Computed values

## wurtzite aluminum nitride, (Ga_Al + Ti_Al) complex, charge 0, spin 1/2, about C1 symmetry, nucleus: Al with 4 N at 1.88 to 1.90 Å, 3.0 Å from the atom with the most spin
PBEsol on HSE06 geometries results
remark: the sign means little, as η is near 1
²⁷Al CQ: -2.13 MHz

## alpha-alumina (space group R-3c), Re_Al center, charge +2, spin 1, about C1 symmetry, nucleus: Al with 6 O at 1.84 to 1.96 Å, 3.33 Å from the atom with the most spin, the higher in axial coupling's size of 2 such
PBEsol on HSE06 geometries results
²⁷Al CQ: -1.78 MHz
Voronoi spin population of the atom: 0.008 electrons